According to HSE06, Ba4AlNbO8 (Cmmm, #65) (remark: with a line 91% as strong at 228 cm⁻¹) has a frequency of the strongest infrared line in HSE06 of 426 cm⁻¹.
At the HSE06 level, Li2BiCo3O8 (R-3m, #166) (remark: with a line 87% as strong at 479 cm⁻¹) shows a frequency of the strongest infrared line in HSE06 of 638 cm⁻¹.
According to HSE06, Ag2Al2Te3Se (C2) (remark: with a line 89% as strong at 288 cm⁻¹) has a frequency of the strongest infrared line in HSE06 of 325 cm⁻¹.
According to HSE06, Cu2ZnInGaSe5 (C2221) has a frequency of the strongest infrared line in HSE06 of 216 cm⁻¹, a strength of the strongest infrared line in HSE06 of 253 km/mol per formula unit, a strength per volume of all the infrared lines in HSE06 of 6.54 km/mol per Å³, a share of the strongest infrared line in the strength of all, in HSE06 of 17 % and a highest vibration at Γ, without the longitudinal shift, in HSE06 of 249 cm⁻¹.
At the HSE06 level, CuTi2O2(PO4)2 (P2_1/c, #14) shows a frequency of the strongest infrared line in HSE06 of 727 cm⁻¹, a strength of the strongest infrared line in HSE06 of 3588 km/mol per formula unit, a strength per volume of all the infrared lines in HSE06 of 112.19 km/mol per Å³, a share of the strongest infrared line in the strength of all, in HSE06 of 19 % and a highest vibration at Γ, without the longitudinal shift, in HSE06 of 1162 cm⁻¹.
According to HSE06, Cu3VO6 (Cmc2_1, #36) (remark: with a line 95% as strong at 632 cm⁻¹) has a frequency of the strongest infrared line in HSE06 of 919 cm⁻¹.
According to HSE06+D3, lead titanium oxide (PbTiO3) (R-3, #148) (remark: with a line 92% as strong at 280 cm⁻¹) has a frequency of the strongest infrared line in HSE06 of 391 cm⁻¹.
At the HSE06 level, Ag2MgGeO4 (Pc, #7) (remark: with a line 93% as strong at 753 cm⁻¹) shows a frequency of the strongest infrared line in HSE06 of 470 cm⁻¹.
According to HSE06+D3, LiPbCl3 (Cmc2_1, #36) (remark: with a line 91% as strong at 361 cm⁻¹) has a frequency of the strongest infrared line in HSE06 of 168 cm⁻¹.
At the HSE06 level, Ca6MnO8 (Fm-3m, #225) (remark: with a line 100% as strong at 358 cm⁻¹) shows a frequency of the strongest infrared line in HSE06 of 258 cm⁻¹.
At the HSE06 level, CuCdAlTe3 (Cm, #8) (remark: with a line 80% as strong at 330 cm⁻¹) shows a frequency of the strongest infrared line in HSE06 of 249 cm⁻¹.
At the HSE06 level, Fe4Ti2O9 (Cc) (remark: with a line 94% as strong at 412 cm⁻¹) shows a frequency of the strongest infrared line in HSE06 of 275 cm⁻¹.
According to HSE06, Cu2ZnSiSeS3 (Cm) (remark: with a line 94% as strong at 506 cm⁻¹) has a frequency of the strongest infrared line in HSE06 of 481 cm⁻¹.
According to HSE06+D3, copper(II) monofluorophosphate (CuPO3F) (P2_1/c, #14) (remark: with a line 82% as strong at 1244 cm⁻¹) has a frequency of the strongest infrared line in HSE06 of 1127 cm⁻¹.
At the HSE06 level, CaMn2O4 (Pbcm) (remark: with a line 98% as strong at 562 cm⁻¹) shows a frequency of the strongest infrared line in HSE06 of 465 cm⁻¹.
At the HSE06+D3 level, TiGeO3 (R-3, #148) (remark: with a line 92% as strong at 270 cm⁻¹) shows a frequency of the strongest infrared line in HSE06 of 423 cm⁻¹.
At the HSE06+D3 level, barium hydroxide iodide (Ba(OH)I) (P6_3mc, #186) (remark: with a line 85% as strong at 240 cm⁻¹) shows a frequency of the strongest infrared line in HSE06 of 619 cm⁻¹.
According to HSE06, HfZr2N4 (Pnma, #62) has a frequency of the strongest infrared line in HSE06 of 352 cm⁻¹, a strength of the strongest infrared line in HSE06 of 3555 km/mol per formula unit, a strength per volume of all the infrared lines in HSE06 of 186.60 km/mol per Å³, a share of the strongest infrared line in the strength of all, in HSE06 of 24 % and a highest vibration at Γ, without the longitudinal shift, in HSE06 of 782 cm⁻¹.
According to HSE06, Sr2Mn3O8 (C2/m, #12) (remark: with a line 99% as strong at 389 cm⁻¹) has a frequency of the strongest infrared line in HSE06 of 403 cm⁻¹.